Within r²SCAN+rVV10, the reaction O-H* + Hf(MeCp)2Me(OMe) → O-Hf(MeCp)2(OMe)* + CH4 (Hf(MeCp)2Me(OMe) = methoxo(methyl)bis(methylcyclopentadienyl)hafnium) at a full inhibitor layer of ethanol (bound by EtOH + OH* → C2H5O* + H2O; 5.9 per nm²) on amorphous HfO2 with 6.7 OH per nm² (1.19 nm² cell) (remark: a surface atom is drawn up, over an unknown barrier; an unconfirmed saddle; one patch of a glass that a learned potential made) is found to have a H–C distance between the reacting atoms in the transition state of 1.50 angstrom, a Hf–O distance between the reacting atoms in the transition state of 2.24 angstrom, an O–H distance between the reacting atoms in the transition state of 1.15 angstrom and a Hf–C distance between the reacting atoms in the transition state of 2.56 angstrom.
Within r²SCAN+rVV10, the reaction O-H* + Y(MeCp)3 → O-Y(MeCp)2* + MeCpH (Y(MeCp)3 = tris(methylcyclopentadienyl)yttrium) at a full inhibitor layer of (dimethylamino)trimethylsilane (bound by SiMe3(NMe2) + H* → SiC3H9* + C2H7N; 2.8 per nm²), less one molecule per cell, on non-crystalline SiO2 with 4.1 surface OH groups per square nanometer (1.45 nm² cell) (remark: one patch of a glass that a learned potential made; the slab has a lower form) is found to have a H–C distance between the reacting atoms in the transition state of 1.39 angstrom, an Y–O distance between the reacting atoms in the transition state of 2.40 angstrom, an O–H distance between the reacting atoms in the transition state of 1.25 angstrom, a transition-state Y···C separation, minimum of 5 reacting pairs of 2.73 angstrom and a transition-state Y···C separation, maximum of 5 reacting pairs of 3.74 angstrom.
Within r²SCAN+rVV10, the reaction O-H* + Ru(tmm)(CO)3 → O-Ru(CO)3(tmm·H)* (Ru(tmm)(CO)3 = tricarbonyl(trimethylenemethane)ruthenium) at a full inhibitor layer of 3-hexyne (bound by hexyne + H* → C6H11*; 2.8 per nm²), less one molecule per cell, on wurtzite CoO(0001) with 5.7 bridging OH per nm² (a model of cobalt's native oxide) (1.40 nm² cell) is found to have a H–C distance between the reacting atoms in the transition state of 1.30 angstrom, a Ru–O distance between the reacting atoms in the transition state of 2.14 angstrom, an O–H distance between the reacting atoms in the transition state of 1.36 angstrom and a Ru–C distance between the reacting atoms in the transition state of 3.20 angstrom.
The reaction O-H* + ZnEt2 → O-ZnEt* + C2H6 (ZnEt2 = diethylzinc) at a full inhibitor layer of (dimethylamino)trimethylsilane (bound by SiMe3(NMe2) + H* → SiC3H9* + C2H7N; 2.7 per nm²) on non-crystalline Al2O3 with 7.2 surface OH groups per square nanometer (1.11 nm² cell) was studied in r²SCAN+rVV10 (remark: one patch of a glass that a learned potential made; the slab has a lower form), where its H–C distance between the reacting atoms in the transition state equals 1.44 angstrom, its Zn–O distance between the reacting atoms in the transition state equals 2.76 angstrom, its O–H distance between the reacting atoms in the transition state equals 1.22 angstrom and its Zn–C distance between the reacting atoms in the transition state equals 2.13 angstrom.
The reaction O-H* + Ru(tmm)(CO)3 → O-Ru(CO)3(tmm·H)* (Ru(tmm)(CO)3 = tricarbonyl(trimethylenemethane)ruthenium) at a full inhibitor layer of pyridine (bound by pyridine → pyridine*; 1.9 per nm²) on non-crystalline RuO2 skin on Ru(0001) carrying 3.8 OH groups per nm² (native oxide of ruthenium, modelled) (1.57 nm² cell) was studied in r²SCAN+rVV10 (remark: one patch of a glass that a learned potential made; the reference layer relaxed to a lower form), where its H–C distance between the reacting atoms in the transition state equals 1.29 angstrom, its Ru–O distance between the reacting atoms in the transition state equals 2.99 angstrom, its O–H distance between the reacting atoms in the transition state equals 1.39 angstrom and its Ru–C distance between the reacting atoms in the transition state equals 2.55 angstrom.